{"compound": "olivine-type Na2BeF4", "method": "r2SCAN+rVV10", "lowest optical vibration [cm⁻¹]": 59, "highest vibration at Γ, with the longitudinal shift [cm⁻¹]": 947, "total width of the hyperbolic ranges [cm⁻¹]": 309, "lowest polar vibration [cm⁻¹]": 172}
{"compound": "Br1 Cl1 O2 Sb2", "space_group": "P-1", "method": "DFT (r2SCAN)", "density [g/cm³]": 4.46, "energy above competing phases [meV/atom]": 11, "cohesive energy [eV/atom]": 3.43}
{"compound": "Ag3TaTe4", "space_group": "P-43m", "system": "temperature: 300, bands: hse06, carriers: electrons, doping: 19", "method": "AMSET without the carriers' screening of phonons (r2SCAN's bands fitted to HSE06's, with spin-orbit coupling)", "share of polar phonons in the pure crystal's scattering of electrons at 300 K [%]": 77, "rate at which polar phonons scatter electrons in the pure crystal at 300 K [per ps]": 41.0, "Seebeck coefficient with 10¹⁹ electrons per cm³ at 300 K by AMSET [μV/K]": -444}
{"compound": "MoIrP", "space_group": "Pnma", "method": "DFT (r2SCAN)", "density [g/cm³]": 12.76, "energy above competing phases [meV/atom]": 47, "cohesive energy [eV/atom]": 5.93, "states at Fermi level [per eV per atom]": 0.19}
{"compound": "Cs2LiBiBr6", "space_group": "P-3m1", "system": "temperature: 300, bands: hse06, carriers: holes, doping: 19", "method": "AMSET (r2SCAN's bands fitted to HSE06's, with spin-orbit coupling)", "Seebeck coefficient with 10¹⁹ holes per cm³ at 300 K by AMSET [μV/K]": 426, "peak power factor with holes at 300 K by AMSET [μW/(cm K²)]": 6.6, "peak figure of merit with holes at 300 K for an assumed lattice": 0.16}
{"compound": "As4 Cu1 Ga1 Ge1 Si1", "space_group": "I-4", "method": "DFT (r2SCAN)", "energy of formation [eV per atom]": -0.19}
{"compound": "Br11 Ge4 Li3", "space_group": "P-1", "method": "DFT (r2SCAN)", "net moment [μB per atom]": 0.00}
{"compound": "La2 O4 Si1 Te1", "space_group": "Pbcm", "method": "DFT (r2SCAN)", "hole mass in the heaviest direction [mₑ]": 5.98, "holes' distance to the next band at their edge [eV]": 0.12, "electrons' least distance to the next band, among the states near their edge [eV]": 0.00, "holes' least distance to the next band, among the states near their edge [eV]": 0.00, "distance from the electrons' edge to the other spin's [eV]": 0.00, "distance from the holes' edge to the other spin's [eV]": 0.00}
{"compound": "I3 K1 Y1", "space_group": "P6322", "method": "r2SCAN+rVV10, for the best-conducting or the mean polarisation", "photon energy at which transitions between bands give an ε2 of 1 for the best-conducting or the mean polarisation [eV]": 4.81, "energy of the lowest plasmon for the best-conducting or the mean polarisation [eV]": 1.65}
{"compound": "SnWO4", "space_group": "P21/c", "method": "r2SCAN+rVV10 with independent particles and HSE06's gap, at 589 nm", "birefringence at 589 nm, if that lies below the direct gap": 0.089, "refractive index at 589 nm, if that lies below the direct gap": 2.29}
{"compound": "Cu4 Li3 S4", "space_group": "P2/m", "method": "r2SCAN+rVV10", "density [g/cm³]": 4.12, "energy above competing phases [meV/atom]": 28, "cohesive energy [eV/atom]": 3.81, "states at Fermi level [per eV per atom]": 0.33}
{"compound": "elpasolite Rb2NaScF6", "method": "DFT (r2SCAN)", "volume [Å³ per atom]": 15.7}
{"compound": "Ca2 H3 O6 Sb1", "space_group": "Cm", "method": "DFT (r2SCAN)", "largest coupling of a longitudinal thickness vibration [%]": 34.9, "largest longitudinal piezoelectric strain coefficient [pC/N]": 16.8, "largest longitudinal piezoelectric stress coefficient [C/m²]": 2.07, "largest transverse coefficient e31,f of a clamped film [C/m²]": 0.22, "largest longitudinal piezoelectric voltage coefficient [mV m/N]": 182.5, "largest harvesting figure e31,f²/ε [GPa]": 0.7}
{"compound": "Cu3 Mg1 S8", "space_group": "P21", "method": "DFT (r2SCAN)", "density [g/cm³]": 3.84, "energy above competing phases [meV/atom]": 45, "cohesive energy [eV/atom]": 3.47, "states at Fermi level [per eV per atom]": 0.41}
{"compound": "Cu3 Sb1", "space_group": "Fm-3m", "method": "DFT (r2SCAN)", "root-mean-square Fermi velocity [10⁵ m/s]": 7.22}
{"compound": "Sr4Ca3Nb8O24", "space_group": "Pm", "method": "DFT (r2SCAN)", "volume [Å³ per atom]": 12.9}
{"compound": "Br3 Ge1 K1", "space_group": "Pna21", "method": "r2SCAN+rVV10", "change of the mean refractive index with pressure [10⁻³ per GPa]": 117.31, "largest stress-optic coefficient [per TPa]": 100.43, "largest acousto-optic figure of merit for longitudinal sound [10⁻¹⁵ s³/kg]": 386.28, "largest Brillouin figure n⁷p²/ρv [10⁻⁹ m² s/kg]": 4845}
{"compound": "Cl2 O2 S1", "space_group": "Fdd2", "system": "element: O", "method": "the Bethe-Salpeter equation for an X-ray absorption spectrum (on r2SCAN's bands)", "cross-section at the first peak of the O K edge by the Bethe-Salpeter equation [Mb]": 1.624}
{"compound": "B3 Br2 Li2 N3", "space_group": "P321", "method": "hybrid DFT (HSE06)", "calculated band gap [eV]": 5.05}
{"compound": "Hg1 P1 S2 Se1", "space_group": "P-1", "method": "DFT (r2SCAN)", "density-of-states mass of the electrons [mₑ]": 0.55, "electron mass in the lightest direction [mₑ]": 0.32, "electron mass in the heaviest direction [mₑ]": 1.23, "electrons' distance to the next band at their edge [eV]": 0.73, "density-of-states mass of the holes [mₑ]": 1.22, "hole mass in the lightest direction [mₑ]": 0.42}
{"compound": "Ca1 Cs1 O4 Ta1", "space_group": "R-3", "method": "r2SCAN, of the electrons alone, at long wavelengths", "refractive index": 1.646, "birefringence": 0.014}
{"compound": "B3 Be2 O24 P7", "space_group": "P2", "method": "r2SCAN, of the electrons alone, at long wavelengths", "birefringence": 0.011, "refractive index": 1.583}
{"compound": "Tm1 Zn2", "space_group": "Imma", "method": "DFT (r2SCAN)", "energy of formation [eV per atom]": -0.45}
{"compound": "Cs2 F6 K1 Sc1", "space_group": "Fm-3m", "method": "DFT (r2SCAN)", "net moment [μB per atom]": 0.00}